{"compound": "Nb2FePtSn2", "space_group": "I-42d", "system": "electrons", "method": "HSE06 + SOC", "Seebeck coefficient at 600 K (doping 1e+18 per cm³) [μV/K]": -554, "Seebeck coefficient at 600 K (doping 1e+19 per cm³) [μV/K]": -357, "Seebeck coefficient at 600 K (doping 1e+20 per cm³) [μV/K]": -175, "Seebeck coefficient at 600 K (doping 1e+21 per cm³) [μV/K]": -73}